Q: What does DD-PBE0 on HSE06 geometries give for a nearest-neighbor Ti_Mg–V_Mg pair in magnesium monoxide (MgO) (charge -2, spin 1, about C2v symmetry, nucleus: O with 5 Mg at 1.98 to 2.05 Å, 3.65 Å from the atom with the most spin, mean of 2 alike)?
A: The a_iso(¹⁷O) is -0.02 MHz, the A_dip(¹⁷O) (A∥ = A_iso + 2A_dip) is -0.23 MHz, the eQV_zz/h at the ¹⁷O nucleus is 1.49 MHz and the spin density integrated over the atom's Voronoi cell is 0.001 electrons.

Q: What does r2SCAN on HSE06 geometries give for Y on Zr's site next to a vacancy of O in HfZrO4 (space group Pc) (polar orthorhombic phase, Hf and Zr in alternate (001) planes, charge +2, spin 1/2, on the O site with 1 Hf and 2 Zr at a mean 2.11 Å, about C1 symmetry, nucleus: O with 1 Zr at 2.13 Å, 2 Hf at 2.18 Å and 1 Y at 2.79 Å, 2.62 Å from the atom with the most spin) (remark: in a test radical the isotropic part was over 25% off the all-electron value)?
A: The a_iso(¹⁷O) is -10.4 MHz and the A_dip(¹⁷O) (A∥ = A_iso + 2A_dip) is -7.29 MHz.